SnGe in F-43m, cubic, +4.5% biaxial strain in the (001) plane by PBEsol => ρλ product along [001] 125.0 10⁻¹⁶ Ω m², total energy per atom referenced to zero strain 26.40 meV atom⁻¹, average in-plane normal stress (+ tensile, − compressive) 3.092 GPa
CuPtHf4 in P4/mmm, tetragonal by LAK => V/N 19.7 Å³ per atom
TlRbO2 in R-3m, rhombohedral by PET-OMAD-S (machine-learned potential) => V/N 16.6 Å³ per atom
Si7Ge9 in P3m1, trigonal, +2.4% uniaxial strain along [0001] by HISS => calculated min. direct gap 1.459 eV, total energy per atom referenced to zero strain 7.750 meV atom⁻¹, uniaxial stress σ (positive in tension) 4.810 GPa